crystal, space group, system, functional, result, measured
hcp Sc, P6₃/mmc, -, PW91, DOS near EF (about ±0.2 eV) 1.998 states/eV per atom; average Fermi velocity 2.288 10⁵ m/s, -
Pd₃Ti, Pm-3m, in the unit cell of Pd₃Sn, GGA-PBEsol, ⟨dNN⟩ 2.810 Å; average Ti-site bond length (12 nearest neighbors) 2.810 Å, -
Ag₂AlInTe₄, I-4, -, DFT-LDA, longitudinal wave velocity of the polycrystalline aggregate 3.578 km/s; transverse acoustic velocity vT in polycrystalline form 1.696 km/s; Debye temperature (elastic) 181.7 K, -
beta-KBiS₂, -, -, GGA-PBEsol, Hill shear modulus 24.55 GPa; Young's modulus (Voigt–Reuss–Hill average) 61.56 GPa; elastic tensor component C11 80.73 GPa; elastic tensor component C12 22.46 GPa; elastic tensor component C13 26.42 GPa, -
B1 SrSe, -, -, optB88-vdW, theoretical direct band gap 2.749 eV, "smallest direct gap 4.47 eV (NaCl structure, 2 K, at X)"
CsK₂Bi, Fm-3m, -, AM05, E_form -0.48 eV atom⁻¹, -
B₃N₂As, I-4m2, uniaxially strained by -2% along [100], GFN1-xTB (tight binding), elastic strain energy 6.006 meV atom⁻¹; uniaxial normal stress (compression negative) -11.88 GPa, -
B2 ScAg, -, "+3% strain along [001], no Poisson relaxation", GGA-PBE, theoretical band gap 0.00 eV, -
β-tin Si, I41/amd, -, RPBE, DOS near EF (about ±0.2 eV) 0.358 states/eV per atom; average Fermi velocity 12.50 10⁵ m/s; energy relative to the diamond cubic phase 323.0 meV atom⁻¹, -
NaLi₂Rh₃O₆, C2/m, -, PET-OMAD-S (machine-learned potential), transverse acoustic velocity vT in polycrystalline form 3.048 km/s; Debye temperature (elastic) 472.6 K, -
CdS, P6₃/mmc, -, HSE, theoretical direct band gap 1.442 eV, CdS (P63mc): band gap 2.4 eV (295 K)
NbMo₃, P4/mmm, -, PET-OMat-S (machine-learned potential), Hill shear modulus 91.03 GPa; Young's modulus (Voigt–Reuss–Hill average) 241.3 GPa; elastic tensor component C11 347.0 GPa; elastic tensor component C12 199.7 GPa; elastic tensor component C13 145.5 GPa; elastic tensor component C33 400.0 GPa, -